First-principles data

vdW-DF3-opt2 gives Nb2CrAg (space group P4/mmm) a cell volume per atom of 16.3 Å³ per atom. vdW-DF3-opt2 gives GaInAs2 (space group Pmc21) a formation energy of -0.23 eV atom⁻¹.